1. P4S10 (P-1): r²SCAN+rVV10 K_0 10 GPa
2. LiFeSe2 (P1): r²SCAN+rVV10 K_0 39 GPa
3. MnFeO3 (Cc): r²SCAN+U K_0 188 GPa
4. LiRuO3 (R-3): r²SCAN K_0 84 GPa
5. CsBiBr2 (P4/mmm): r²SCAN K_0 24 GPa
6. Hf2TaC2N (P-3m1): r²SCAN K_0 286 GPa
7. YPtIn (Pnma): r²SCAN K_0 109 GPa
8. AlB2-type HfB2 (P6/mmm): r²SCAN K_0 257 GPa [measured: bulk modulus 210 GPa (298 K, derived from measured Young's and shear moduli; common value for TiB2, ZrB2 and HfB2)]